r2SCAN run on Sc-Ru-Ir compound Sc2RuIr, (110) thin film, ~9 Å thick, outermost Ir replaced by Pt finished: work function = 4.20 eV
MACE-MPA-0 (machine-learned potential) run on magnesium hafnium tantalum nitride (Mg3Hf2TaN6) [C2/m], point defect V_Hf^×, 36 atoms per supercell, pure elements as reference finished: formation energy = 4.72 eV
PBEsol+DMFT run on niobium manganese germanide (Nb2Mn3Ge) [R-3m], point defect Ta_Nb, 25% Ta doping finished: largest lasting moment of a d shell in the paramagnet = 1.077 μB, largest instantaneous moment of a d shell = 2.237 μB
r²SCAN-L run on Ag-In compound AgIn5 [Cmmm], (010)-oriented surface, 13.1 Å thick (remark: doubtful: it includes the strain energy of another functional's geometry) finished: surface energy = 0.28 J/m2
r²SCAN+SOC run on titanium indium antimonide (Ti5In2Sb) [I4/mmm], (100)-oriented surface, 10.4 Å thick (remark: doubtful: it includes the strain energy of another functional's geometry) finished: surface energy = 1.46 J/m2
PBEsol run on Y-Sc-Au compound Y2ScAu2 [P4/mbm] finished: calculated band gap = 0.00 eV
r2SCAN run on vanadium tantalum niobium oxide (V2TaNbO8) [Immm], (010)-oriented surface, 9.8 Å thick finished: work function = 4.54 eV
HSE12 run on Ti-Ni-Zn compound Ti2Ni2Zn3 [R-3m], point defect Mn_Ni, 1 of 8 replaced finished: density of states within about 0.4 eV of the Fermi level = 0.349 states/eV per atom
PBEsol+DMFT run on WRh2 [Fmmm] finished: largest lasting moment of a d shell in the paramagnet = 0.000 μB, largest instantaneous moment of a d shell = 1.269 μB, mass enhancement of the quasiparticles = 1.098
r²SCAN+rVV10 run on strontium calcium chromium oxide (SrCaCr2O8) [I-4m2], point defect V_Cr^× (site 1 of 2), supercell of 36 atoms finished: net spin moment of the cell = 6 μB, largest spin moment on one atom = 1.402 μB
SOGGA11 run on γ′-Co3Ti, point defect Sb_Co, 1 of 24 replaced (remark: doubtful) finished: density of states within about 0.4 eV of the Fermi level = 1.291 states/eV per atom, spin polarisation near the Fermi level = -5.59 %, net spin moment of the cell = 1.907 μB, largest spin moment on one atom = 0.256 μB
r²SCAN+D3(BJ)+SOC run on Hf-Nb-Ag compound Hf2NbAg [P4/mmm], (110)-oriented surface, 4.8 Å thick finished: work function = 4.11 eV
PBEsol+DMFT run on CoPdAu2In [P3m1], Mg substituting for In, 1 in 6 finished: largest lasting moment of a d shell in the paramagnet = 1.911 μB, largest instantaneous moment of a d shell = 1.986 μB
r2SCAN run on Sr-Zn-In compound Sr2Zn7In [P-4m2], point defect V_Sr^×, supercell of 30 atoms finished: density of states within about 0.4 eV of the Fermi level = 0.454 states/eV per atom
r2SCAN run on Ag-In-Sn compound Ag2In3Sn2 [C2/m], (100)-oriented surface, 8.3 Å thick (remark: doubtful: the cells may differ in a second way, such as a distortion that only some of them made, so their differences needn't come from the stated change) finished: surface energy = 0.40 J/m2
vdW-DF-C09 run on Pb3SnSSe3 [Amm2], neutral S-on-Sn antisite, 32-atom cell finished: calculated widest gap near the Fermi level = 0.270 eV, calculated gap between filled and empty levels = 0.270 eV